scission of surface-bound CCHCH(C)O into surface-bound CCHCHO and a carbon adatom on Ru(0001) was studied in harmonic transition-state theory on optB88-vdW//rev-vdW-DF2 (remark: the same calculation in rev-vdW-DF2 missed its lab check on barriers), where its log10 of the forward rate constant in s⁻¹ at 200 °C equals 6.5, its log10 of the forward rate constant in s⁻¹ at 300 °C equals 7.7, its log10 of the forward rate constant in s⁻¹ at 400 °C equals 8.6 and its 300 °C reverse rate constant per site at unit coverages, log10(k/s⁻¹) equals -0.3. the gas-phase reaction Li(Me-amd) → Li + Me-amd (Me-amd: N,N'-dimethylacetamidinato) was studied in a collision-limit estimate on ωB97M(2)//PBE0-D3(BJ) (remark: not checked against measurements), where its maximum possible log10 k∞ at 200 °C, k∞ in s⁻¹ equals -23.7, its maximum possible log10 k∞ at 300 °C, k∞ in s⁻¹ equals -16.6 and its maximum possible log10 k∞ at 400 °C, k∞ in s⁻¹ equals -11.7. Within r2SCAN meta-GGA, the P63mc phase of GaN incorporating 2.7×10²¹ Si atoms per cm³ in place of 6.25% of its Ga atoms (periodic neutral impurities, r2SCAN lattice of the undoped host, spin-orbit coupling neglected) (remark: not checked against measurements) is found to have a doping-induced valence band edge shift (aligned at the host cores) of -0.077 eV, a fraction of spectral weight preserved at the valence band edge of 83 %, an atom-projected weight of Si at the valence band edge EV of 0.3 %, an energy shift of the bottom of the conduction band on doping, with the cores of the host atoms lined up of -0.162 eV, a fraction of spectral weight preserved at the conduction band edge of 98 % and a projection of the CBM state onto Si of 2.8 %. Within r2SCAN+rVV10, the reaction AsH3(g) → AsH2* + H* (dissociative adsorption; AsH2 goes to the Si atom and H to the Ge atom) at the two atoms of one dimer (bare Ge and bare Si) on clean Ge(001)-(2×1) (2.56 nm² surface cell) (remark: this method missed its lab check on barriers) is found to have an Ea (relative to the adsorbed state) of 0.64 eV, a ΔETS with reactants at infinite separation as reference of -0.31 eV and a ΔE‡_rev of 1.70 eV.